| crystal | symmetry | functional | average Te nearest-neighbor distance [Å] |
|---|---|---|---|
| CaMgP2Te3Se3 | P1 | HSE06+D3 | 2.428 |